Formula	Symmetry	Functional	Cell parameter a [Å]	b [Å]	Unit-cell edge length c [Å]	Lattice parameter β [degrees]
NaV2O4	#15	MS2	11.691	5.865	4.952	104.95